First-principles data

Crystal	Space group	Case	Method	Remark	Result
indium monophosphide	-	vacancy-hydrogen pair (V_P–H_i), charge +2, C3v symmetry, local vibrational mode: the highest of 2, mainly a stretch of In-H	DFT (r2SCAN)	-	harm. freq. 1354 cm⁻¹; harmonic frequency calculated in the 64-atom host supercell with one k-point 1348 cm⁻¹; ω_harm (defect H → D) 962 cm⁻¹
rhombohedral BaTiO3	R3m	interstitial Si	DD-RSH-CAM	a lower state may be missing; this method missed its lab check	transition level (2+/4+) above Ev 3.45 eV; transition level (2+/4+) below Ec 1.74 eV
tmeda adsorbed on Al-terminated Ni2Al3(10-11)	-	tmeda: tetramethylethylenediamine	rev-vdW-DF2	-	minimum adsorbate–surface N–Al distance 2.26 Å; longest C–N bond in the adsorbed species 1.50 Å; C–C bond length in the adsorbate 1.53 Å
first intermediate in the aqueous oxidation of the Si-Si bond of Si(OH)3-Si(GeH3)3 (a cluster model of SiGe) by peracetic acid	-	3 further explicit waters, etchant at 1 mol/L, multistep oxidation; at this point: adduct	ωB97M-V/SMD//B3LYP-D4	-	Wiberg bond index (WBI) for the Si-Si bond to the departing group 0.78; central Si atomic charge (IAO) 1.57 e; IAO-derived partial atomic charge on the Si being displaced -0.13 e
reaction MoH2(EtCp)2* → MoH2(cyclo[C(CH2CH2)CHCHCHCH])(EtCp)* + H* on Mo(110) precovered with 9.1 H per nm²	-	in-plane cell area 1.75 nm²	rev-vdW-DF2	this method missed its lab check on clean surfaces' barriers; an adsorbate's ring lies on the surface, and has nearly left its metal	reaction barrier measured from the adsorbed reactant 0.93 eV
amorphous GaZnO_x (Ga/Zn = 1/5)	-	O atom (bonded to 4 Zn; 3.72 Å from the defect) at an O vacancy holding two H (charge 0; as two H on metals; the missing O was bonded to 4 Zn; nearest metals Zn at 2.0 Å, Zn at 2.1 Å, Zn at 2.4 Å, Zn at 2.8 Å and Zn at 2.9 Å)	LAK on r2SCAN geometries	such values missed their lab check; a learned potential made the glass; includes a lasting rearrangement of the glass	¹⁷O quadrupolar coupling constant C_Q -2.22 MHz
Cl_O defect in a-In-Ga-Zn-O with a cation ratio of In:Ga:Zn = 5:1:3	-	O site, original bond lengths 1.99 Å (Zn), 2.05 Å (In), 2.09 Å (In)	DD-PBE0	a learned potential made the glass; not checked against measurements; one site in one model; includes a lasting rearrangement of the glass	Fermi level, counted upwards from the conduction band minimum, at which the ion takes two electrons and parts into a neutral O vacancy and a distant ion (charge +1) 0.51 eV
underdense amorphous InGaZnO4 of density 4.75 g/cm³	-	O atom (of those within 4 Å) whose 1s level changes most at an O vacancy holding one H (charge +1)	r2SCAN ΔSCF	not checked against measurements; a learned potential made the glass; some sites include a lasting rearrangement of the glass	site-to-site variation (1σ) in the O 1s core-level shift across 24 sites 0.35 eV
clean ZrN(100) surface	-	ordered monolayer of the carboxylic acid C13H26O2 (R-COOH → RCOO* + ½ H2, R = dodecyl)	rev-vdW-DF2	not checked against measurements; a small difference, which magnifies errors	differential reaction energy per molecule from 3.18 to 3.82 molecules/nm² (negative = favorable) -4.2 eV; differential reaction energy per molecule from 3.82 to 4.77 molecules/nm² (negative = favorable) -3.7 eV
tetragonal SrTiO3(001) (TiO2 termination), clean at the outset, carrying 2.5 adsorbed HBr per nm²	-	surface area of 1.21 nm² per cell	r2SCAN+rVV10	a rebuilt layer, which a real surface needn't reach; from a provisional projection	mean ICOHP of the intact back bonds to Sr, Ti before the modification (surface O bonded to 1 H of the added atoms) -2.66 eV; mean ICOHP of the intact back bonds to Sr, Ti after the modification (surface O bonded to 1 H of the added atoms) -1.55 eV
beta-Si3N4	P63/m	Nb on Si's site, charge 0, spin 1/2, about Cs symmetry, nucleus: Si with 4 N at 1.73 to 1.75 Å, 4.58 Å from the atom with the most spin	r2SCAN on HSE06 geometries	the isotropic part lacks core polarization	²⁹Si Fermi contact term -13.3 MHz; ²⁹Si anisotropic hyperfine parameter b (with A∥ = a + 2b) -0.94 MHz
Al2O3 on 4H-SiC(0001)	-	Al atom (bonded to 2 O at 1.78 to 1.84 Å, 1 C at 2.00 Å and 1 Al at 2.49 Å; 2.0 Å from the defect's centre; 1.1 Å into the amorphous Al2O3 from the interface at the C face (000-1) of 4H-SiC) at an O vacancy (charge -2; 1.8 Å into the amorphous Al2O3 from the interface at the C face (000-1) of 4H-SiC) in a stack	HSE06 ΔSCF	atoms' shifts narrowly missed their lab check; one small model of the interface; the frozen core made Al's shifts 12% off in test molecules	EB(Al 2p, with defect) − EB(Al 2p, same atom without defect) -2.50 eV
Si–O bond cleavage in SiF3-OSi(OH)3 (a cluster model of SiO2) by HF2⁻ in aqueous solution	-	explicit solvation by 2 further H2O, 1 mol dm⁻³ etchant, by an associative mechanism	PBE0-D3(BJ)/SMD//B3LYP-D4	this method missed its lab check	Gibbs free energy of association of the separated reactants into the reactant complex at 25 °C -2.3 kJ mol⁻¹; ΔG for forming the first intermediate, an adduct, from the separate reactants at 25 °C -29.1 kJ mol⁻¹; G_rel of the second TS (H transfer and Si–F bond formation, 25 °C, zero at the isolated reactants) 5.3 kJ mol⁻¹; Gibbs free energy change from the separated reactants to the second intermediate, an adduct, at 25 °C -14.8 kJ mol⁻¹; free energy of adduct intermediate IM3 with respect to the isolated reactants at 25 °C -31.2 kJ mol⁻¹; G(TS4) − G(separated reactants) for Si-O cleavage at 25 °C -17.4 kJ mol⁻¹
InAl3P4	P-43m	Nb on Al's site, an ordered alloy	hybrid DFT (HSE06)	-	nearest-neighbour Nb–P distance, charge state -1 2.48 Å; off-center distance of the Nb dopant, charge state -1 0.01 Å
a-InGaZnO (In:Ga:Zn = 1:1:2)	-	Ga atom (bonded to 4 O at 1.81 to 1.86 Å), quenched structure 7, no defects	LAK on r2SCAN geometries	such values missed their lab check; a learned potential made the glass	gallium-71 quadrupolar coupling C_Q 9.6 MHz
the reaction HCOOH* → CHOH* + O* on Rh(111) precovered with 2.5 Me-amd per nm²	-	1.57 nm² cell, Me-amd: N,N'-dimethylacetamidinate	r2SCAN+rVV10//rev-vdW-DF2	the same calculation in rev-vdW-DF2 missed its lab check on clean surfaces' barriers; the barrier may be too high, as the path starts above the reactants' lowest state; the slab's lower magnetic state isn't used	reaction barrier measured from the adsorbed reactant 0.96 eV; activation barrier for the back reaction starting from separately adsorbed products 0.91 eV